Computed values

B substituting for Si on the film side of the interface between Si and amorphous Ti0.50Si0.50 (sample 7, site 8, coordinated by 8 Ti and 1 Si) | PET-MAD (a learned potential, unrelaxed) | segregation energy relative to the bulk -0.392 eV
substitutional P on Si site 3 (1 Ge and 3 Si neighbours) in plane 5 of the a-Ti0.50(Si,Ge)0.50/Si0.5Ge0.5 contact (wide sample 3) | PET-MAD (a learned potential, unrelaxed) | segregation energy relative to the bulk -0.194 eV
Sb for Si in plane 5 (site 1, with 1 Ge and 3 Si as neighbours) at a contact of amorphous Ti0.50(Si,Ge)0.50 on Si0.5Ge0.5, wide sample 2 | r²SCAN (VASP, relaxed) | segregation energy relative to the bulk -0.583 eV | change in electron Schottky barrier height -0.440 eV | excess volume introduced by the dopant 8.45 Å³
P for Si in plane 1 (site 5, with 1 Ti and 4 Si as neighbours) at a contact of amorphous Ti0.50Si0.50 on Si, wide sample 6 | r²SCAN (VASP, relaxed, force limit: 0.01) | segregation energy relative to the bulk -0.443 eV | change in electron Schottky barrier height -0.0545 eV | excess volume introduced by the dopant -3.98 Å³
S for Ge in plane 2 (site 5, with 4 Si as neighbours) at a contact of amorphous Ti0.50(Si,Ge)0.50 on Si0.5Ge0.5, wide sample 1 | r²SCAN (VASP, relaxed) | segregation energy relative to the bulk -1.71 eV | change in electron Schottky barrier height -0.240 eV | excess volume introduced by the dopant 11.0 Å³
Ga substituting for Si on the film side of the interface between Si and amorphous Ti0.50Si0.50 (sample 15, site 10, coordinated by 6 Ti and 2 Si) | PET-MAD (a learned potential, unrelaxed) | segregation energy relative to the bulk 0.193 eV
Si/amorphous Ti0.50Si0.50 interface (sample 3) with Se in place of Si at site 1 of layer 2 (neighboring atoms: 1 Ti and 4 Si) | r²SCAN (our DFT code, unrelaxed) | segregation energy relative to the bulk -0.477 eV | change in electron Schottky barrier height -0.00253 eV
Al substituting for Si on the film side of the interface between Si and amorphous Ti0.50Si0.50 (sample 9, site 5, coordinated by 7 Ti and 1 Si) | HSE06 with spin–orbit coupling | segregation energy relative to the bulk -0.744 eV | change in electron Schottky barrier height 0.0279 eV
substitutional B on Ge site 6 (1 Ti, 1 Ge and 2 Si neighbors) in plane 1 of the amorphous Ti0.50(Si,Ge)0.50/Si0.5Ge0.5 contact (wide sample 6) | HSE06 with spin–orbit coupling | segregation energy relative to the bulk 0.0333 eV | change in electron Schottky barrier height 0.0481 eV
Sn substituting for Si on the film side of the interface between Si and amorphous Ti0.62Si0.38 (sample 2, site 8, coordinated by 8 Ti and 1 Si) | HSE06 with spin–orbit coupling | segregation energy relative to the bulk 0.781 eV | change in electron Schottky barrier height 0.0408 eV
C substituting for Ge on the film side of the interface between Si0.5Ge0.5 and amorphous Ti0.50(Si,Ge)0.50 (sample 17, site 1, coordinated by 3 Ge and 1 Si) | HSE06 with spin–orbit coupling | segregation energy relative to the bulk 0.277 eV | change in electron Schottky barrier height -0.136 eV
Ga_Ge substitutional defect with 5 Ti, 2 Ge and 1 Si neighbours in the a-Ti0.50(Si,Ge)0.50 contact layer on Si0.5Ge0.5 (site 11 of sample 11) | HSE06 with spin–orbit coupling | segregation energy relative to the bulk -0.708 eV | change in electron Schottky barrier height 0.0193 eV
S for Si in the film (site 5, with 6 Ti and 2 Si as neighbours) at a contact of amorphous Ti0.50Si0.50 on Si, sample 6 | r²SCAN (VASP, relaxed) | segregation energy relative to the bulk -2.45 eV | change in electron Schottky barrier height -0.00855 eV | excess volume introduced by the dopant 0.648 Å³
As replacing Si in atomic plane 1 of the interface between amorphous Ti0.50Si0.50 and Si (site 4, coordinated to 3 Ti and 3 Si, wide sample 1) | r²SCAN (VASP, relaxed) | segregation energy relative to the bulk -0.527 eV | change in electron Schottky barrier height -0.0352 eV | excess volume introduced by the dopant 4.12 Å³
Si/amorphous Co0.50Si0.50 interface (sample 2) with B in place of Si at site 1 of layer 1 (neighboring atoms: 1 Co and 3 Si) | PET-MAD (a learned potential, unrelaxed) | segregation energy relative to the bulk 0.301 eV
substitutional Se on Si site 6, coordinated by 2 Ti, 2 Ge and 1 Si, in the amorphous layer at the Ti0.50(Si,Ge)0.50/Si0.5Ge0.5 interface (wide sample 6) | r²SCAN (VASP, relaxed) | segregation energy relative to the bulk -2.84 eV | change in electron Schottky barrier height -0.019 eV | excess volume introduced by the dopant -1.79 Å³
a-Ti0.50(Si,Ge)0.50/Si0.5Ge0.5 contact sample 17 with interstitial In in the film (site 3, neighbors: 4 Ti, 3 Ge, 3 Si) | r²SCAN (VASP, relaxed) | segregation energy relative to the bulk -1.75 eV | change in electron Schottky barrier height -0.0196 eV | excess volume introduced by the dopant 3.73 Å³
In substituting for Si in plane 3 (site 2, 4 Si neighbors) at the a-Ti0.33Si0.67/Si interface, sample 3 | r²SCAN (VASP, relaxed) | segregation energy relative to the bulk -0.468 eV | change in electron Schottky barrier height 0.167 eV | excess volume introduced by the dopant 2.27 Å³
C for Si in plane 3 (site 1, with 4 Si as neighbours) at a contact of amorphous Ni0.50Si0.50 on Si, sample 3 | r²SCAN (VASP, relaxed) | segregation energy relative to the bulk -0.235 eV | change in electron Schottky barrier height -0.017 eV | excess volume introduced by the dopant -17.7 Å³
As for Ge in plane 1 (site 3, with 2 Ti and 3 Ge as neighbours) at a contact of amorphous Ti0.50Ge0.50 on Ge, sample 1 | r²SCAN (VASP, unrelaxed) | segregation energy relative to the bulk -0.822 eV | change in electron Schottky barrier height -0.208 eV
C in a void of the film (site 1, with 2 Ti and 2 Si as neighbours) at a contact of amorphous Ti0.50Si0.50 on Si, sample 7 | PET-MAD (a learned potential, unrelaxed) | segregation energy relative to the bulk -0.881 eV